Simulation summary

HSE06 gives Rb2TeBr4I2 (space group C2/m, monoclinic) a calculated lowest direct band-gap energy E_dir of 2.613 eV.

PBEsol0 gives MgHg3SSe2Te (space group Cm) a calculated lowest direct band-gap energy E_dir of 1.282 eV.

HSE06 gives LiAlS2 (space group R-3m, rhombohedral) a calculated lowest direct band-gap energy E_dir of 3.447 eV.

HSE06 gives AlVO4 (space group F-43m, cubic) (-2% equibiaxial strain in (001)) a calculated lowest direct band-gap energy E_dir of 5.301 eV, an E_strain of 4.198 meV/atom and an average in-plane stress (σxx + σyy)/2 (tensile > 0) of -1.623 GPa.

HSE06 gives RbKAuAs (space group Ama2, orthorhombic) (pressure: 1.5 GPa) a calculated lowest direct band-gap energy E_dir of 1.644 eV.

r²SCAN gives ordered Mg0.4Zn0.6S (space group I4/mmm, tetragonal) a calculated lowest direct band-gap energy E_dir of 1.704 eV.

HISS+SOC gives RbKScF5 (space group Pmmm) a calculated lowest direct band-gap energy E_dir of 9.551 eV.

SCAN gives BeZnSeTe (space group Pmm2, orthorhombic) (+1.2% uniaxial deformation along [001]) a calculated lowest direct band-gap energy E_dir of 1.869 eV.